amorphous Ta12.8Si11.2Hf7.2O68.8; r2SCAN+rVV10 (remark: a learned potential made the glass); density: 5.801 g/cm³; Young's modulus: 83.2 GPa; mean coordination of the cations: 5.01; mean bond length: 1.886 Å; formation energy: -3.12 eV/atom
amorphous Al16.6Si12.9Ti4.8Ba2.6O63; r2SCAN+rVV10 (remark: a learned potential made the glass); density: 3.061 g/cm³; Young's modulus: 79.5 GPa; mean coordination of the cations: 4.54; mean bond length: 1.881 Å; formation energy: -3.13 eV/atom
amorphous Hf25Mg10.4Sr3.1O57.9N3.7; r2SCAN meta-GGA (remark: a learned potential made the glass); static dielectric constant: 16.9
amorphous In15.6Sn14.4Zn8.9O61.1; r2SCAN meta-GGA (remark: a learned potential made the glass); static dielectric constant: 15.6
amorphous Ta20.7Pb13.8O65.5; r2SCAN meta-GGA (remark: a learned potential made the glass); static dielectric constant: 20.5
amorphous In45Sn25Zr19Mg11 oxide; r2SCAN meta-GGA (remark: a learned potential made the glass); static dielectric constant: 16.7
amorphous Hf61Ta26Al13 oxide; r2SCAN meta-GGA (remark: a learned potential made the glass); static dielectric constant: 19.1
amorphous Hf23.4Al14.9O46.9N14.8; r2SCAN with HSE06's shift (remark: a learned potential made the glass); computed Tauc gap: 4.13 eV; refractive index at 633 nm: 2.112
amorphous Zr12.7Al12.4La12.4O62.5; r2SCAN meta-GGA (remark: a learned potential made the glass); static dielectric constant: 18.5
amorphous Al67B33 oxynitride with 38% N; r2SCAN meta-GGA (remark: a learned potential made the glass); static dielectric constant: 7.92
amorphous Al22.2Ba10.1Zr8.1O59.6; r2SCAN with HSE06's shift (remark: a learned potential made the glass); computed Tauc gap: 5.51 eV; refractive index at 633 nm: 1.774
amorphous Al25Si9.3Zr8O28.8N28.8; r2SCAN with HSE06's shift (remark: a learned potential made the glass); computed Tauc gap: 3.90 eV; refractive index at 633 nm: 2.048
amorphous N55Si45 at 2.624 g/cm³; r2SCAN+rVV10 (remark: a learned potential made the glass); Young's modulus: 209 GPa; mean coordination: 3.42; mean bond length: 1.793 Å; formation energy: -0.965 eV/atom; pressure: -9.8 GPa
amorphous La33.9Y9O42.9N14.3; r2SCAN meta-GGA (remark: a learned potential made the glass); static dielectric constant: 25.9
amorphous Si23.1Y14.8O49.7N12.4; r2SCAN meta-GGA (remark: a learned potential made the glass); static dielectric constant: 10.5
amorphous Si17.8B11P5.5O65.8; r2SCAN with HSE06's shift (remark: a learned potential made the glass); computed Tauc gap: 8.12 eV; refractive index at 633 nm: 1.467
amorphous Ti15.2Ta7.9Nb2.2Te6.3O68.4; r2SCAN+rVV10 (remark: a learned potential made the glass); density: 5.391 g/cm³; Young's modulus: 78.3 GPa; mean coordination of the cations: 5.22; mean bond length: 1.941 Å; formation energy: -2.75 eV/atom
amorphous Si23.1Ca15.4O61.5; r2SCAN meta-GGA (remark: a learned potential made the glass); static dielectric constant: 8.24
amorphous Sb30In7Te63; r2SCAN meta-GGA (remark: a learned potential made the glass); static dielectric constant: 39.5
amorphous Al16.6Ti10.1Hf9.4O63.9; r2SCAN+rVV10 (remark: a learned potential made the glass); density: 5.320 g/cm³; Young's modulus: 140 GPa; mean coordination of the cations: 5.32; mean bond length: 1.946 Å; formation energy: -3.38 eV/atom
amorphous AsTeSe (atomic ratio As:Te:Se = 37:40:23); r2SCAN with HSE06's shift (remark: a learned potential made the glass); refractive index at 1550 nm: 3.782
amorphous La21.2Al20.3O50.9N7.6; r2SCAN+rVV10 (remark: a learned potential made the glass); density: 5.042 g/cm³; Young's modulus: 95.5 GPa; mean coordination of the cations: 5.47; mean bond length: 2.244 Å; formation energy: -3.22 eV/atom
amorphous GaAsTe (atomic ratio Ga:As:Te = 11:50:39); r2SCAN+rVV10 (remark: a learned potential made the glass); density: 5.218 g/cm³; Young's modulus: 23.6 GPa; mean coordination: 2.82; mean bond length: 2.590 Å; formation energy: 0.0106 eV/atom
amorphous As29Sb20Te51; r2SCAN+rVV10 (remark: a learned potential made the glass); density: 5.589 g/cm³; Young's modulus: 21.0 GPa; mean coordination: 2.62; mean bond length: 2.749 Å; formation energy: 0.0660 eV/atom